Computed values

Formula	Space group	Case	Theory	Remark	Result
initially pristine α-Al<sub>2</sub>O<sub>3</sub>(1-102) after substitution of 2 F for each of 0.8 O atoms per nm²	-	A = 1.22 nm² per surface cell	r2SCAN+rVV10	-	no. of broken back bonds (whole cell) 0
bare Ru(0001) surface	-	band of the C-H stretch of CH bonded to two C and Ru (4 modes per cell) at the reacting site before the step C5H5* + H* → CpH (earlier: CpH dissociates at a bond to H), A<sub>cell</sub> = 1.0 nm²	DFT-PBEsol	not checked against measurements	I<sub>IR</sub> per cell (E ⊥ surface) 0.0 km/mol
CdTe (F-43m) at a substitutional Al doping level of 9.0×10²⁰ cm⁻³ (Cd-site dopant fraction x = 6.25%)	-	ordered neutral dopants, r2SCAN+rVV10 lattice parameters of the pristine host, spin-orbit coupling neglected	LAK on r2SCAN geometries	the same calculation in HSE06 missed its lab check	computed band gap change of the undoped host at the same electron concentration in a jellium background -0.008 eV
Mg-Sn codoped zincblende GaN with 16.7% and 16.7% of the cations replaced, respectively	-	relaxed lattice parameters and positions (zero stress), one Ga<sub>32</sub>Mg<sub>8</sub>Sn<sub>8</sub>N<sub>48</sub> SQS, no configurational averaging	r2SCAN+rVV10	not checked against measurements	total energy relative to the wurtzite structure 3.5 meV per formula unit
A-La<sub>2</sub>O<sub>3</sub>	-	vanadium-for-La substitution, spin-polarized, total moment 2 μB at charge state 0 and 3 μB at charge state -1	HISS	this method missed its lab check	(0/−1) thermodynamic transition level above the valence band edge 4.70 eV; (0/−1) thermodynamic transition level below the conduction band edge 1.19 eV
VN	P-6m2	In migration by the vacancy mechanism, starting from In on N's site and a vacancy of N, whose lowest pair has In moved to V's site	optB86b-vdW on r2SCAN geometries	the same calculation in r2SCAN missed its lab check; a structure wasn't relaxed in its final electronic state; an upper bound	activation energy of diffusion at a fixed vacancy concentration 2.38 eV
BaTiO<sub>3</sub> perovskite (2 Gd_Ba + 1 Ba vacancy per 8 f.u.)	-	lowest-energy config. found, stress = 0, SG P4mm, pseudocubic a ≤ b ≤ c	PBEsol on r2SCAN+rVV10 geometries	not checked against measurements; functionals give different forms of the perovskite cell	average Born effective charge of Ti along the a axis 6.54 e; average Z*<sub>bb</sub>(Ti) 6.54 e; avg. Ti Born effective charge (BEC, cc component) 4.64 e; average Born effective charge of O along the a axis -3.08 e; average Z*<sub>bb</sub>(O) -3.08 e; avg. O Born effective charge (BEC, cc component) -2.49 e
reaction Ti(CH3)(NH3)Cp2* → Ti(NH3)Cp2* + CH3* on N/Ti-terminated TiN(100)	-	-	harmonic transition-state theory on optB88-vdW//rev-vdW-DF2	the same calculation in rev-vdW-DF2 missed its lab check on barriers; only an estimate, as no saddle converged	log10(k<sub>f</sub>/s⁻¹) at 200 °C 7.7; log10(k<sub>f</sub>/s⁻¹) at 300 °C 8.6; log10(k<sub>f</sub>/s⁻¹) at 400 °C 9.3; common logarithm of the rate constant of the back reaction in s⁻¹ per site, at 300 °C and unit coverages 6.3